Computed values

Within DFT (r2SCAN), Mn on Hf's site in monoclinic HfO2 (space group P21/c) (net spin 3 μB at charge 0 and 4 μB at charge -1) (remark: such values missed their lab check) is found to have an emission width at 0 K (electron capture at charge 0) of 0.57 eV.